SrSeO3 [Pnma] by HSE06 → calculated min. direct gap 5.41 eV, calculated SOC-corrected band gap 5.31 eV
CoMn2S4 [Imma] by HSE06 → calculated min. direct gap 0.61 eV